Within PBE0-D3(BJ)//ωB97X-D3(BJ), the gas-phase dissociative ionization e⁻ + AsH(NMe2) → AsH + NMe2⁺ + 2 e⁻ (remark: not checked against measurements; a ground state's spin is unsure; the ion is taken intact, though it has a lower isomer) is found to have a thermochemical threshold energy at 0 K of 11.01 eV.

Within B2GP-PLYP-D3(BJ)//ωB97X-D3(BJ), the gas-phase reaction e + VI → I⁺ + V + 2e (remark: not checked against measurements; includes a large, rough spin-orbit shift; a ground state's spin is unsure) is found to have a thermochemical threshold energy at 0 K of 13.18 eV.

the gas-phase dissociative electron attachment e⁻ + SiMe(OSiH3) → SiMe⁻ + SiH3O was studied in CCSD(T)//ωB97X-D3(BJ) (remark: not checked against measurements), where its thermochemical threshold energy at 0 K equals 4.62 eV.

Within PBE0-D3(BJ)//ωB97X-D3(BJ), dissociative electron attachment to gas-phase Ir(O2CH) giving O2CH⁻ and Ir (remark: not checked against measurements; a ground state's spin is unsure) is found to have a thermochemical threshold energy at 0 K of -0.35 eV.

the gas-phase dissociative ionization e⁻ + TeOBr2 → TeBr2 + O⁺ + 2 e⁻ was studied in PBE0-D3(BJ)//ωB97X-D3(BJ) (remark: not checked against measurements), where its thermochemical threshold energy at 0 K equals 17.32 eV.

the gas-phase ion-pair formation e⁻ + pyrazine → C4H3N2⁺ (SMILES [c]1cnccn1) + H⁻ + e⁻ was studied in ωB97M-V//ωB97X-D3(BJ) (remark: not checked against measurements), where its thermochemical threshold energy at 0 K equals 11.87 eV.

Within CCSD(T)//ωB97X-D3(BJ), the gas-phase dissociative electron attachment e⁻ + Hacnac → CH3NHC(CH2)CHC(O)CH3 + H⁻ (parent molecule: 4-methylamino-3-penten-2-one) (remark: not checked against measurements) is found to have a thermochemical threshold energy at 0 K of 3.15 eV.

Within r2SCAN-D4//ωB97X-D3(BJ), the gas-phase ion-pair formation e⁻ + c-C5F8 → C5F7⁺ (SMILES F[C]1C(F)=C(F)C(F)(F)C1(F)F) + F⁻ + e⁻ (parent molecule: octafluorocyclopentene) (remark: not checked against measurements) is found to have a thermochemical threshold energy at 0 K of 9.65 eV.

Within PBE0-D3(BJ)//ωB97X-D3(BJ), the gas-phase dissociative electron attachment e⁻ + Al(vinyl)Cl2 → Al(vinyl)Cl + Cl⁻ (remark: not checked against measurements) is found to have a thermochemical threshold energy at 0 K of 1.47 eV.

Within PBE0-D3(BJ)//ωB97X-D3(BJ), the gas-phase ion-pair formation e⁻ + Se(OEt)2 → Se(OEt)⁻ + OEt⁺ (rearranged) + e⁻ (remark: not checked against measurements) is found to have a thermochemical threshold energy at 0 K of 6.89 eV.

the gas-phase dissociative electron attachment e⁻ + MeCH=NH → CH3CNH + H⁻ (parent molecule: ethanimine) was studied in CCSD(T)//ωB97X-D3(BJ) (remark: not checked against measurements), where its thermochemical threshold energy at 0 K equals 3.34 eV.

the appearance of O⁺ from gaseous FNO2 under electron impact (co-products: FNO + 2 e⁻) was studied in B2GP-PLYP-D3(BJ)//ωB97X-D3(BJ) (remark: not checked against measurements), where its thermochemical threshold energy at 0 K equals 16.47 eV.

Within B2GP-PLYP-D3(BJ)//ωB97X-D3(BJ), electron-impact ion-pair formation from gas-phase SbBr2(NH2) giving SbBr(NH2)⁺ and Br⁻ (remark: not checked against measurements) is found to have a thermochemical threshold energy at 0 K of 6.83 eV.

the gas-phase dissociative ionization e⁻ + IrCl(CO)2 → Ir(CO)2 + Cl⁺ + 2 e⁻ was studied in r2SCAN-D4//ωB97X-D3(BJ) (remark: not checked against measurements), where its thermochemical threshold energy at 0 K equals 17.21 eV.

Within ωB97M-V//ωB97X-D3(BJ), the electron-induced heterolytic dissociation C2HCl3 → CCl2⁻ + CHCl⁺ in the gas phase (parent molecule: trichloroethylene) (remark: not checked against measurements) is found to have a thermochemical threshold energy at 0 K of 13.31 eV.

Within B2GP-PLYP-D3(BJ)//ωB97X-D3(BJ), the reaction IrOF3(g) + e⁻ → IrF3⁺(g) + O(g) + 2e⁻ (remark: not checked against measurements; includes a large, rough spin-orbit shift; a ground state's spin is unsure) is found to have a thermochemical threshold energy at 0 K of 15.10 eV.

the appearance of H⁺ from gaseous TeH(CF3) under electron impact (co-products: Te(CF3) + 2 e⁻) was studied in B2GP-PLYP-D3(BJ)//ωB97X-D3(BJ) (remark: not checked against measurements), where its thermochemical threshold energy at 0 K equals 16.23 eV.

Within r2SCAN-D4//ωB97X-D3(BJ), the gas-phase dissociative electron attachment e⁻ + InMe2(dmae) → InMe(dmae)⁻ + CH3 (dmae: 2-dimethylaminoethoxo) (remark: not checked against measurements) is found to have a thermochemical threshold energy at 0 K of 1.22 eV.

Within CCSD(T)//ωB97X-D3(BJ), electron-impact ion-pair formation from gas-phase Li(O2CH) giving Li⁺ + O2CH⁻ (remark: not checked against measurements) is found to have a thermochemical threshold energy at 0 K of 7.27 eV.

the gas-phase dissociative electron attachment e⁻ + NHEt → NEt⁻ + H (parent molecule: ethylaminyl radical) was studied in CCSD(T)//ωB97X-D3(BJ) (remark: not checked against measurements; spin-contaminated), where its thermochemical threshold energy at 0 K equals 3.42 eV.

the gas-phase dissociative ionization e⁻ + WF3(NH2) → WF3⁺ + NH2 + 2 e⁻ was studied in B2GP-PLYP-D3(BJ)//ωB97X-D3(BJ) (remark: not checked against measurements; a ground state's spin is unsure), where its thermochemical threshold energy at 0 K equals 12.27 eV.

the gas-phase fragmentation of SnCl3(NiPr2) into separated NiPr2⁺ (isomerized) and SnCl3⁻ ions by inelastic electron scattering was studied in B2GP-PLYP-D3(BJ)//ωB97X-D3(BJ) (remark: not checked against measurements), where its thermochemical threshold energy at 0 K equals 3.54 eV.

Within PBE0-D3(BJ)//ωB97X-D3(BJ), the gas-phase ion-pair formation e⁻ + Si(CH2tBu)Cl3 → SiCl3⁻ + CH2tBu⁺ (rearranged) + e⁻ (remark: not checked against measurements) is found to have a thermochemical threshold energy at 0 K of 7.32 eV.

the gas-phase dissociative ionization e⁻ + AlCl2(dmp) → AlCl2 + dmp⁺ (rearranged) + 2 e⁻ (dmp: 3-dimethylaminopropyl) was studied in PBE0-D3(BJ)//ωB97X-D3(BJ) (remark: not checked against measurements), where its thermochemical threshold energy at 0 K equals 9.63 eV.